Crystal & Symmetry & Case & Functional & Remark & ¹⁴N isotropic hyperfine coupling constant [MHz] & ¹⁴N anisotropic hyperfine constant b (A∥ = a + 2b) [MHz] & Quadrupolar coupling constant C_Q for nitrogen-14 [MHz] & Site spin magnetisation (Voronoi-cell integration) [electrons] \\
\hline
wurtzite aluminium nitride & P6₃mc & defect pair of Si on the Al site and Ge on the Al site (SiAl–GeAl), charge -1, spin 1/2, about Cs symmetry, nucleus: N with 4 Al at 1.87 to 1.91 Å, 3.39 Å from the atom with the most spin, mean of 2 alike & PBEsol on HSE06 geometries & this charge is never the stable one & 9.85 & 0.98 & -0.14 & 0.032 \\